## VLi7O6 (space group R3)
PET-OMat-S (machine-learned potential) results
mean atomic volume: 9 Å³ per atom

## Al3GaEu (space group I-4m2), (001) plane strained biaxially by -1%
PBEsol results
mean atomic volume: 20 Å³ per atom